Simulation summary

| formula | system | theory | spin population summed over all Mg atoms [electrons] | spin population summed over all O atoms [electrons] | spin population summed over all Tc atoms [electrons] |
|---|---|---|---|---|---|
| MgO | Tc dopant on a Mg site, charge state +3, S = 1, approximate D4h symmetry | DD-PBE0 on HSE06 geometries | 0.01 | 0.41 | 1.58 |